Simulation summary

a free-standing (-101) film of 8 cation layers cut from monoclinic (P21/c) Hf0.5Zr0.5O2 (Hf and Zr in alternate planes, with 3 × (O added as a peroxide) on each face per 35 Å² cell) was studied in r2SCAN+rVV10 (remark: not checked against measurements), where its longitudinal surface stress along the 5.21 Å edge of the surface cell (negative if compressive) equals -0.91 N/m, its surface stress τ transverse to the 5.21 Å unit-cell edge (τ > 0 tensile) equals 1.40 N/m and its absolute shear surface stress along the 5.21 Å lattice vector equals 0.00 N/m.